Simulation summary

Calculations on ZrAgGa (P63/mmc) (on the lattice of ZrCuGa) with PBEsol yield a density of states within about 0.2 eV of the Fermi level of 0.753 states/eV per atom.

With AK13, we obtain for MgCd2ZnTe4 (R3m, no. 160) (-1.5% biaxial strain in the (0001) plane) a computed band gap of 1.93 eV.

Calculations on TiAuAl (P63/mmc, no. 194) (+1.5% biaxial strain in the (10-10) plane) with LDA+SOC yield a computed band gap of 0.00 eV.

With evGW0@PBEsol, we obtain for YSc3InN5 (Imm2, no. 44) a computed smallest direct gap of 1.685 eV and a median energy of the optical transitions of 6.099 eV.

With MACE-MPA-0 (machine-learned potential), we obtain for BaCa2Cu2Si2 (R-3m, no. 166) a bulk modulus of 26 GPa.

With LDA, we obtain for FeNiPt6 (I4/mmm, no. 139) a density of states within about 0.2 eV of the Fermi level of 1.051 states/eV per atom, a spin polarisation near the Fermi level of -10.57 % and a largest spin moment on one atom of 3.154 μB.

Calculations on NbMnNiAl (F-43m, no. 216) with OFR2 yield a formation energy of -0.30 eV/atom.

With PBEsol+DMFT, we obtain for vanadium(IV) telluride (P63mc, no. 186) a largest lasting moment of a d shell in the paramagnet of 1.055 μB, a largest instantaneous moment of a d shell of 2.151 μB and a mass enhancement of the quasiparticles of 2.016.